Simulation summary

formula; symmetry; case; theory; remark; heat of formation [eV/atom]; experimental value
cubic TiWAl4; F-43m; -; GGA-PBE; -; -0.1; -
trigonal Ni7Sn2Si2; P3m1; 2 + 2 superlattice; GGA-PBE; -; -0.2; -
C15 MgZn2; Fd-3m; -; vdW-DF2; doubtful: it includes the strain energy of another functional's geometry; -0.1; MgZn2 (ε): formation enthalpy -32.7 kJ/mol, or -0.113 eV/atom
AuCu3-type ThSn3; -; -; DFT-LDA; doubtful: it includes the strain energy of another functional's geometry; -0.5; -
orthorhombic CoRhNi2Cu2; Pmm2; 1 + 1 superlattice; DFT-LDA; doubtful: it includes the strain energy of another functional's geometry; 0.1; -
WTe2; -; 2D sheet; DFT-LDA; doubtful: it includes the strain energy of another functional's geometry; 0.0; -
orthorhombic PbSi2Ge3; Imm2; -; DFT-LDA; -; 0.1; -
monoclinic PtRuNi2Ge4; Pm; -; GGA-PBE; -; -0.3; -
orthorhombic Li3PSe2S2; Fmm2; 1 + 1 superlattice; WC; doubtful: it includes the strain energy of another functional's geometry; -0.8; -
cubic Ag2Se; Fm-3m; -; SevenNet-l3i5 (machine-learned potential); -; -0.1; Ag2Se (P212121): formation enthalpy -38 kJ/mol, or -0.131 eV/atom (298 K)
monoclinic CdMg3Se2S2; Cm; 1 + 1 superlattice; PBE+D3(BJ); doubtful: it includes the strain energy of another functional's geometry; -1.2; -
TiNbCo2Pt2Al2; Pmmm; 1 + 1 superlattice; GGA-PBEsol; -; -0.5; -